DFT results

Cs₃P (#191) was studied in DFT-HSE06 (remark: doubtful: it includes the strain energy of another functional's geometry), where its heat of formation equals -0.1 eV atom⁻¹.
InHCl (#139) (6 GPa) was studied in GLLB-SC, where its computed band gap Eg equals 3.4 eV.